Calculated properties

Within SevenNet-0 (machine-learned potential), Pb2ZrTiO6 (space group P4/mmm) (at 9 GPa) is found to have a mean atomic volume of 13.1 A^3/atom.
tetragonal LaYP2 (space group P4/mmm) was studied in r²SCAN, where its mean atomic volume equals 25.5 A^3/atom.
Within GGA-PBE, tetragonal BaPd2PAs (space group P4/mmm) (+1% biaxial strain in the (001) plane) is found to have a mean atomic volume of 22.4 A^3/atom.
Within Tersoff (force field), wurtzite SiGe (-0.8% biaxial strain in the (0001) plane) is found to have a mean atomic volume of 21.0 A^3/atom.
tetragonal BaAl4 (space group I4/mmm) (at 2 GPa) was studied in PET-OMat-S (machine-learned potential), where its mean atomic volume equals 22.9 A^3/atom.
Within r²SCAN, trigonal CdZn3SeTe3 (space group P3m1) is found to have a mean atomic volume of 28.7 A^3/atom.
trigonal TaMoC2 (space group P-3m1) was studied in GGA-PBE, where its mean atomic volume equals 11.1 A^3/atom.
Within GGA-PBEsol, rhombohedral Sc2CS (space group R3m) is found to have a mean atomic volume of 19.4 A^3/atom.